PBEsol+DMFT run on MnIr5 in Cmmm finished: largest screened d-shell local moment in the paramagnetic phase = 1.693 Bohr magnetons, maximum short-time (τ = 0) d-shell moment = 2.605 Bohr magnetons, quasiparticle mass renormalisation = 1.976
PBEsol+DMFT run on CsTlRuF6 in F-43m finished: largest screened d-shell local moment in the paramagnetic phase = 1.847 Bohr magnetons, maximum short-time (τ = 0) d-shell moment = 2.082 Bohr magnetons
PBEsol+DMFT run on TiTaNiGa5 in P4/mmm, at the lattice parameters of TiTaNiAl5 finished: largest screened d-shell local moment in the paramagnetic phase = 0.301 Bohr magnetons, maximum short-time (τ = 0) d-shell moment = 1.663 Bohr magnetons, quasiparticle mass renormalisation = 1.431
PBEsol+DMFT run on CoNi2 in C2/m, -2% uniaxial strain along [010] finished: largest screened d-shell local moment in the paramagnetic phase = 1.048 Bohr magnetons, maximum short-time (τ = 0) d-shell moment = 1.680 Bohr magnetons, quasiparticle mass renormalisation = 2.406
PBEsol+DMFT run on MnCo4Ga3 in P4/mmm finished: largest screened d-shell local moment in the paramagnetic phase = 3.278 Bohr magnetons, maximum short-time (τ = 0) d-shell moment = 3.494 Bohr magnetons
PBEsol+DMFT run on Ta4CrFe3 in I4/mmm, I4/mmm-ordered, unlike-pair fraction 42% finished: largest screened d-shell local moment in the paramagnetic phase = 0.758 Bohr magnetons, maximum short-time (τ = 0) d-shell moment = 1.816 Bohr magnetons, quasiparticle mass renormalisation = 1.785
PBEsol+DMFT run on TiAu4Zn3 in Cmmm finished: largest screened d-shell local moment in the paramagnetic phase = 0.362 Bohr magnetons, maximum short-time (τ = 0) d-shell moment = 1.687 Bohr magnetons, quasiparticle mass renormalisation = 1.223
PBEsol+DMFT run on NiMoO3 in R-3 finished: largest screened d-shell local moment in the paramagnetic phase = 1.727 Bohr magnetons, maximum short-time (τ = 0) d-shell moment = 1.838 Bohr magnetons
PBEsol+DMFT run on CoNi2Cd in P4/mmm finished: largest screened d-shell local moment in the paramagnetic phase = 1.367 Bohr magnetons, maximum short-time (τ = 0) d-shell moment = 1.769 Bohr magnetons, quasiparticle mass renormalisation = 3.633
PBEsol+DMFT run on FeSbO4 in I41md finished: largest screened d-shell local moment in the paramagnetic phase = 4.694 Bohr magnetons, maximum short-time (τ = 0) d-shell moment = 4.722 Bohr magnetons
PBEsol+DMFT run on Heusler-type Mn3Si, (001) plane strained biaxially by +1% finished: largest screened d-shell local moment in the paramagnetic phase = 2.247 Bohr magnetons, maximum short-time (τ = 0) d-shell moment = 2.715 Bohr magnetons
PBEsol+DMFT run on Co3Al4 in I4/mmm finished: largest screened d-shell local moment in the paramagnetic phase = 0.640 Bohr magnetons, maximum short-time (τ = 0) d-shell moment = 1.466 Bohr magnetons, quasiparticle mass renormalisation = 2.266
PBEsol+DMFT run on CoTi2Se4 in C2/m finished: largest screened d-shell local moment in the paramagnetic phase = 0.862 Bohr magnetons, maximum short-time (τ = 0) d-shell moment = 1.562 Bohr magnetons, quasiparticle mass renormalisation = 2.197
PBEsol+DMFT run on RuAu7 in I4/mmm finished: largest screened d-shell local moment in the paramagnetic phase = 0.814 Bohr magnetons, maximum short-time (τ = 0) d-shell moment = 1.693 Bohr magnetons, quasiparticle mass renormalisation = 1.445
PBEsol+DMFT run on Ni4Pt4Cu in I4/mmm, (110) plane strained biaxially by -1.5% finished: largest screened d-shell local moment in the paramagnetic phase = 0.360 Bohr magnetons, maximum short-time (τ = 0) d-shell moment = 1.046 Bohr magnetons, quasiparticle mass renormalisation = 1.764
PBEsol+DMFT run on Mo3Co4Sn2 in P-3m1, +3.38% [1-100]/[0001] shear strain finished: largest screened d-shell local moment in the paramagnetic phase = 0.873 Bohr magnetons, maximum short-time (τ = 0) d-shell moment = 1.827 Bohr magnetons, quasiparticle mass renormalisation = 2.069
PBEsol+DMFT run on Sb4MnSe8 in R-3m, (0001) plane strained biaxially by +2.4% finished: largest screened d-shell local moment in the paramagnetic phase = 4.109 Bohr magnetons, maximum short-time (τ = 0) d-shell moment = 4.194 Bohr magnetons
PBEsol+DMFT run on TiMn2Fe5 in I4/mmm, (001) plane strained biaxially by -3% finished: largest screened d-shell local moment in the paramagnetic phase = 2.550 Bohr magnetons, maximum short-time (τ = 0) d-shell moment = 3.063 Bohr magnetons
PBEsol+DMFT run on TiTa2W5 in Pm finished: largest screened d-shell local moment in the paramagnetic phase = 0.140 Bohr magnetons, maximum short-time (τ = 0) d-shell moment = 1.588 Bohr magnetons, quasiparticle mass renormalisation = 1.035
PBEsol+DMFT run on CuS2C2O6F6 in P-1 finished: largest screened d-shell local moment in the paramagnetic phase = 0.953 Bohr magnetons, maximum short-time (τ = 0) d-shell moment = 0.982 Bohr magnetons
PBEsol+DMFT run on IrNi7 in Fm-3m, +3% uniaxial deformation along [001] finished: largest screened d-shell local moment in the paramagnetic phase = 0.473 Bohr magnetons, maximum short-time (τ = 0) d-shell moment = 1.051 Bohr magnetons, quasiparticle mass renormalisation = 1.982
PBEsol+DMFT run on MgLaNi2P2 in P-3m1 finished: largest screened d-shell local moment in the paramagnetic phase = 0.056 Bohr magnetons, maximum short-time (τ = 0) d-shell moment = 0.946 Bohr magnetons, quasiparticle mass renormalisation = 1.200
PBEsol+DMFT run on WIrNi4 in F-43m finished: largest screened d-shell local moment in the paramagnetic phase = 0.142 Bohr magnetons, maximum short-time (τ = 0) d-shell moment = 1.040 Bohr magnetons, quasiparticle mass renormalisation = 1.525
PBEsol+DMFT run on Cr5Ge3C in P63/mcm, uniaxially strained by -3.6% along [0001], zero transverse strain finished: largest screened d-shell local moment in the paramagnetic phase = 0.502 Bohr magnetons, maximum short-time (τ = 0) d-shell moment = 1.975 Bohr magnetons, quasiparticle mass renormalisation = 1.478